DFT results

With SG4, we obtain for neutral Ru on the Sc site in Ru2ScGe2 (#139) (25-atom cell) a mean density of states in a window of roughly ±0.4 eV centred on E_F of 0.606 states/eV per atom.

With WC, we obtain for neutral interstitial Au in AlAu2Ba6 (#69) (27-atom cell, from the pure elements) (remark: doubtful: it includes the strain energy of another functional's geometry) a formation energy of -1.0 eV.

Calculations on a neutral Ni-on-Si antisite (next to 3 Si and 4 Ti) in TiNiSi4 (C2/m) (36-atom cell, from the pure elements) with GGA-PBEsol yield a formation energy of 0.7 eV.

With r²SCAN, we obtain for Al substituting for Sn (next to 6 Pd and 3 Pt) in PdPtSn (P-62m) (1 in 9) a mean density of states in a window of roughly ±0.4 eV centred on E_F of 0.253 states/eV per atom.

With r²SCAN, we obtain for a Pb atom occupying an In lattice site in InNi3 (#194) (1 in 6) a mean density of states in a window of roughly ±0.4 eV centred on E_F of 0.860 states/eV per atom, a spin polarization near the Fermi level of -36.22 % and a highest spin magnetic moment among all atomic sites of 0.273 μB.

Calculations on Ga2LaAg3O6 (#12) with DFT-LDA (remark: doubtful: it includes the strain energy of another functional's geometry) yield a mixing energy relative to AgGaO2 and AgLaO2 in the R-3m structure of 85.28 meV/atom.

With optB88-vdW, we obtain for In2CaGe2 (11-20) (#164) (4.4 Å film) an EA of 4.0 eV.

Calculations on ordered Hf0.5Ti1.5C (#164) with r²SCAN (remark: doubtful: it includes the strain energy of another functional's geometry) yield a formation energy per atom of -0.7 eV atom⁻¹.

With SOGGA, we obtain for a Hf atom occupying a Ti lattice site (next to 2 Al and 10 Ti) in AlTi8 (#139) (1 in 24) (remark: doubtful: it includes the strain energy of another functional's geometry) an energy of substitution of 0.2 eV.

With HSE, we obtain for a Cd atom occupying a Ga lattice site (site 2 of 2) in Ga4InTe7 (#31) (1 in 8) a theoretical largest energy gap near the Fermi level of 0.492 eV, a theoretical electronic gap between occupied and empty levels of 0.442 eV, a total magnetic moment per cell of 1 μB and a highest spin magnetic moment among all atomic sites of 0.242 μB.

Calculations on ZnSr4 (101) (#87) (14.9 Å film) with r²SCAN yield a surface formation energy of 0.5 J/m2.

With r2SCAN+D4, we obtain for a neutral Zn monovacancy (site 2 of 2) in Zn4CdMgO6 (#143) (36-atom cell) a theoretical largest energy gap near the Fermi level of 1.440 eV and a theoretical electronic gap between occupied and empty levels of 0.000 eV.

With MACE-MPA-0 (machine-learned potential), we obtain for ZnCo4 (100) (#87) (8.3 Å film) a surface formation energy of 2.1 J/m2.

With GGA-PBEsol, we obtain for TlLuS2 (#166) a theoretical largest energy gap near the Fermi level of 1.041 eV and a theoretical electronic gap between occupied and empty levels of 1.041 eV.

Calculations on a Zr atom occupying a Ti lattice site (site 1 of 2) in titanium trialuminide (TiAl3) (#139) (25% Zr) with optB88-vdW yield a mean density of states in a window of roughly ±0.4 eV centred on E_F of 0.378 states/eV per atom.

Calculations on AlAu2 (110) (#225) (8.5 Å film) with HSE03 (remark: doubtful) yield a vacuum work function of 4.7 eV.

With r2SCAN-L, we obtain for Ag3Pt2Sc2Hf (#38) a mean density of states in a window of roughly ±0.4 eV centred on E_F of 0.581 states/eV per atom and a mixing energy relative to Sc3Pt2Ag3 and Hf3Pt2Ag3 in the P-62m structure of -4.461 meV/atom.

With r2SCAN+SOC, we obtain for HfMoAs (P-62m) a mean density of states in a window of roughly ±0.2 eV centred on E_F of 0.345 states/eV per atom.

With HSE, we obtain for V substituting for Ti in C54 TiSi2 (Fddd) (1 in 12) an energy of substitution of 0.2 eV.

With r²SCAN, we obtain for hexagonal close-packed elemental tin (11-20) (11.8 Å film) (remark: doubtful) a mean density of states in a window of roughly ±0.2 eV centred on E_F of 0.553 states/eV per atom.

Calculations on the (110) surface of BaGeAs2 (I-42d) (7.9 Å film) with PET-MAD-S 1.6 (machine-learned potential) yield a surface formation energy of 0.5 J/m2.

Calculations on a neutral interstitial B atom in Cu2Au7 (#189) (27-atom cell, Au-rich) with PET-OMat-S (machine-learned potential) yield a formation energy of 1.3 eV.

Calculations on In4Ag5 (010) (#2) (9.1 Å film) with optPBE-vdW yield a mean density of states in a window of roughly ±0.2 eV centred on E_F of 0.380 states/eV per atom.

Calculations on GaSc4C2Sb (#187) with HSE (remark: doubtful: it includes the strain energy of another functional's geometry) yield a formation energy per atom of -0.8 eV atom⁻¹.